Simulation summary

Within ωB97M-V/SMD//B3LYP-D4, SiF₂(SiH₃)₂ + H₃PO₄ → SiF₂(SiH₃)(OP(O)(OH)₂) + SiH₄ in water (undissociated molecules at 1 mol/L in pure water, no explicit solvent) (remark: checked against only a few measurements) is found to have a Gibbs free energy of reaction at 25 °C of -117.2 kJ/mol and an electronic reaction energy of -120.5 kJ/mol. Within r²SCAN with semicore states, an O atom (bonded to 2 In and 1 Zn at 1.96 to 2.07 Å) in amorphous mixed oxide of indium, gallium and zinc in the atomic proportions 3:2:1 (defect-free, quenched sample 2) (remark: such values missed their lab check; a learned potential made the glass) is found to have a NQCC C_Q for ¹⁷O of 5.07 MHz. Within PBEsol on r²SCAN+rVV10 geometries, substitutional Zn on the Ga site at the 180° domain wall lying in the (101̄0) plane of wurtzite GaN (the zigzag inversion boundary IDB*, charge -1, one defect per 99 Å² of wall, wall moving held flat) (remark: not checked against measurements) is found to have an intrinsic domain-wall motion barrier (no defect) for the same wall area of 3.305 eV. Cu(acac)2 adsorbed on Al-terminated θ-CuAl2(001) (acac: acetylacetonate) was studied in r²SCAN+rVV10//rev-vdW-DF2 (remark: the same calculation in rev-vdW-DF2 missed its lab check on binding energies; a bond is so stretched that an adsorbate may be little more than its pieces), where its harmonic free energy of adsorption at 10 Pa and 200 °C equals -3.00 eV, its harmonic free energy of adsorption at 10 Pa and 300 °C equals -2.68 eV and its harmonic free energy of adsorption at 10 Pa and 400 °C equals -2.36 eV. gaseous Ni(CO)(N2) (name: carbonyl(dinitrogen)nickel) was studied in ωB97M-V//ωB97X-D3(BJ), where its weight of Ni-centered 3d orbitals in the vertical-ionization hole orbital equals 71 %, its weight of Ni-centered 4s orbitals in the vertical-ionization hole orbital equals 27 % and its r_rms of the orbital vacated on vertical ionisation equals 1.1 Å. dissociative electron ionisation of an isolated SiH₂ClI molecule into SiH₂Cl⁺, atomic iodine and 2 outgoing electrons was studied in ωB97M-V//ωB97X-D3(BJ) (remark: not checked against measurements), where its thermodynamic energy threshold E_thr at 0 K equals 10.89 eV. CHOH adsorbed on Ru(10-15) was studied in RPBE//rev-vdW-DF2 (remark: the same calculation in rev-vdW-DF2 missed its lab check), where its ΔE_form with CH₄, H₂O and H₂ gases as the energy reference equals 1.50 eV. the Ne–Tl pair (neutral atoms, isolated) (lowest electronic state found, relative to the separate atoms) was studied in scalar-relativistic MP2 (remark: not checked against measurements; lacks spin-orbit coupling, which matters here), where its pair potential V(r) at r = 2.6 Å equals 0.169 eV, its pair potential V(r) at r = 2.8 Å equals 0.067 eV and its pair potential V(r) at r = 3 Å equals 0.020 eV.